First-principles data

Formula & Space group & Method & Density-of-states mass of conduction electrons [mₑ] & Effective conduction band density of states (300 K) [cm⁻³] & Energy separation between the two lowest conduction bands [eV] & m$_{h}$* [mₑ] & m*$_{DOS}$,h [mₑ] & Effective density of states in the valence band at 300 K [cm⁻³] \\
\hline
Ca2Al3O5(OH)3 & Cmce & DFT (r2SCAN) & 0.44 & 7.4e+18 & 1.07 & 8.1 & 5.9 & 3.6e+20 \\
MgCdSe2 & I-42d & r²SCAN+rVV10 & 0.18 & 1.9e+18 & 1.44 & 1.0 & 2.4 & 9.1e+19 \\